First-principles data

crystal & symmetry & case & functional & remark & result \\
\hline
Sc4ZrS & C2/c & - & HSE & - & density of states within about 0.4 eV of the Fermi energy 0.667 states/eV per atom \\
Y$_2$ErZn$_6$Al$_6$ & #69 & - & GGA-PBEsol & - & density of states within about 0.4 eV of the Fermi energy 0.594 states/eV per atom; spin polarisation of the electronic states near the Fermi level -51.73 %; highest spin moment of any atom 2.516 μB \\
ScRhCoSi$_2$ & #5 & uniaxial strain ∥ [100]: -1% & r²SCAN & - & density of states within about 0.4 eV of the Fermi energy 0.455 states/eV per atom; E$_{strain}$ 1.317 meV per atom; applied uniaxial stress (σ > 0 for tension) -2.988 GPa \\
HfSn3S7Te & P3m1 & - & rev-vdW-DF2 & - & density of states within about 0.4 eV of the Fermi energy 0.210 states/eV per atom \\
MnPd$_5$As & #123 & -3% equibiaxial strain in (001) & r²SCAN & not the ground state & density of states within about 0.4 eV of the Fermi energy 0.361 states/eV per atom; highest spin moment of any atom 4.203 μB \\
Ti$_2$AlO$_5$ & #63 & - & HSE & - & density of states within about 0.4 eV of the Fermi energy 0.154 states/eV per atom \\
Ga$_2$Al$_6$P$_6$BiSb & #8 & at 1 GPa & r²SCAN & doubtful: the average over energy may be far from the value at the Fermi level itself, and can even change the other way & density of states within about 0.4 eV of the Fermi energy 0.074 states/eV per atom \\
Y$_6$RuO$_{12}$ & #148 & - & GGA-PBEsol & - & density of states within about 0.4 eV of the Fermi energy 0.246 states/eV per atom; spin polarisation of the electronic states near the Fermi level 80.17 %; highest spin moment of any atom 1.317 μB \\
HfVSn$_2$S$_8$ & #156 & +0.5% equibiaxial strain in (0001) & MVS & - & density of states within about 0.4 eV of the Fermi energy 0.245 states/eV per atom; spin polarisation of the electronic states near the Fermi level 85.97 %; highest spin moment of any atom 1.299 μB \\
CoNi$_7$Si$_2$Ge$_2$ & #6 & -1% equibiaxial strain in (010) & r²SCAN & - & density of states within about 0.4 eV of the Fermi energy 0.446 states/eV per atom; E$_{strain}$ 1.848 meV per atom; avg. in-plane stress (+ = tension) -2.670 GPa \\
Ca$_4$Mn$_4$P$_4$CN$_3$ & #107 & - & GGA-PBEsol & - & density of states within about 0.4 eV of the Fermi energy 0.435 states/eV per atom; spin polarisation of the electronic states near the Fermi level -7.63 %; Voigt–Reuss–Hill shear modulus 69.97 GPa; E$_{VRH}$ 177.7 GPa; C11 232.6 GPa; C12 56.34 GPa \\
Zr4NO & I41md & - & MS-B86bl & - & density of states within about 0.4 eV of the Fermi energy 0.479 states/eV per atom \\